| compound | space group | method | remark | theoretical onset above band gap [eV] | onset of direct absorption at 10 per μm [eV] | direct absorption at 589 nm [per μm] | efficiency of an ideal solar cell 0.5 μm thick by direct absorption [%] |
|---|---|---|---|---|---|---|---|
| monoclinic Nd2MgIrO6 | P2_1/c | r2SCAN shifted to the HSE06 gap | 4f levels left out | 0.01 | 1.58 | 22 | 25.3 |
| tetragonal Ce4WO10 | I4/m | r2SCAN+U shifted to the HSE06 gap | - | 0.19 | 2.82 | 7.2 | 24.9 |
| tetragonal K2AgBr4 | P4/mmm | r2SCAN+rVV10 shifted to the HSE06 gap | - | 0.08 | 1.24 | 0.17 | 25.3 |
| rhombohedral Tl3TaSeS3 | R3m | r2SCAN shifted to the HSE06 gap+SOC | - | 0.18 | 3.01 | 0.00 | 10.2 |
| monoclinic AgVF5 | C2/c | r2SCAN+U shifted to the HSE06 gap | - | 0.32 | 3.14 | 0.00 | 7.9 |
| rhombohedral KPb2InBr6 | R3 | r2SCAN shifted to the HSE06 gap+SOC | - | 0.09 | 3.07 | 0.00 | 15.4 |
| Sr3CrTi2O9 | C2/m | r2SCAN+U shifted to the HSE06 gap | - | 0.79 | 3.42 | 0.013 | 7.7 |
| triclinic C28H10F10 | P-1 | r2SCAN+rVV10 shifted to the HSE06 gap | - | 0.03 | 3.61 | 0.00 | 2.5 |
| trigonal CeNiBr6 | P-31m | r2SCAN+U+rVV10 shifted to the HSE06 gap | - | 0.19 | 2.71 | 0.00 | 12.2 |
| monoclinic BaNiN3 | C2/m | r2SCAN shifted to the HSE06 gap | - | 0.21 | 2.17 | 3.4 | 20.8 |
| orthorhombic Er3CrS6 | Pnnm | r2SCAN shifted to the HSE06 gap | 4f levels left out | 0.75 | 2.74 | 3.6 | 14.5 |
| orthorhombic CuScGeSe3 | Cmcm | r2SCAN shifted to the HSE06 gap | - | 0.88 | 2.10 | 10 | 11.4 |
| tetragonal Cs2AgBr7 | I4/mmm | r2SCAN+rVV10 shifted to the HSE06 gap | - | 0.03 | 0.76 | 51 | 13.4 |
| Y3Ag3TiSe8 | R-3m | r2SCAN+rVV10 shifted to the HSE06 gap | - | 0.16 | 1.91 | 29 | 28.2 |
| triclinic Sr2FeN2 | P-1 | r2SCAN shifted to the HSE06 gap | - | 0.65 | 2.52 | 3.5 | 19.6 |
| monoclinic CsNaOsCl6 | C2 | r2SCAN+rVV10 shifted to the HSE06 gap | - | 0.04 | 2.84 | 0.014 | 9.0 |
| rhombohedral BiRhO3 | R3c | r2SCAN shifted to the HSE06 gap | - | 0.44 | 2.56 | 0.00 | 11.4 |
| hexagonal WMo2Se6 | P-6m2 | r2SCAN shifted to the HSE06 gap+SOC | - | 0.28 | 2.06 | 11 | 23.9 |
| LuAgSe2 | P212121 | r2SCAN shifted to the HSE06 gap | - | 0.63 | 3.13 | 0.015 | 8.7 |
| orthorhombic BiIn2SbO8 | Cmmm | r2SCAN shifted to the HSE06 gap | - | 0.66 | 3.09 | 2.0 | 14.5 |
| monoclinic Ba3Sn2P4 | P2_1/c | r2SCAN+rVV10 shifted to the HSE06 gap | - | 0.22 | 2.04 | 13 | 24.8 |
| monoclinic Tl2UV2S6 | C2/m | r2SCAN shifted to the HSE06 gap | - | 0.12 | 0.91 | 23 | 22.1 |
| Cs2Ce2CdS6 | C2/m | r2SCAN+rVV10 shifted to the HSE06 gap | - | 0.11 | 2.52 | 0.00 | 13.7 |
| orthorhombic CsTb2Ag3Se5 | Cmcm | r2SCAN+rVV10 shifted to the HSE06 gap | 4f levels left out | 0.23 | 2.94 | 0.43 | 17.0 |
| Co2Fe3P6TeO24 | P1 | r2SCAN+U shifted to the HSE06 gap | - | 1.00 | 3.02 | 0.00 | 7.7 |
| tetragonal Sr2NbVO6 | I4/m | r2SCAN+U shifted to the HSE06 gap | - | 1.76 | 3.58 | 0.024 | 1.6 |
| tetragonal CsRbSnI4 | I4mm | r2SCAN+rVV10 shifted to the HSE06 gap | - | 0.00 | 1.79 | 13 | 33.3 |
| Ba2CuPO | P21/m | r2SCAN shifted to the HSE06 gap | - | 0.08 | 2.17 | 5.4 | 30.7 |
| monoclinic KSb | P2_1/c | r2SCAN+rVV10 shifted to the HSE06 gap | - | 0.12 | 1.95 | 12 | 30.3 |
| tetragonal FrRb2Au3 | P4/mmm | r2SCAN shifted to the HSE06 gap | - | 1.38 | 2.25 | 5.5 | 4.1 |
| monoclinic K2BiScSe4 | P2/m | r2SCAN shifted to the HSE06 gap+SOC | - | 0.14 | 2.50 | 1.0 | 19.0 |
| monoclinic C12H10Br2Se2 | P2_1 | r2SCAN+rVV10 shifted to the HSE06 gap | - | 0.05 | 2.87 | 0.00 | 13.1 |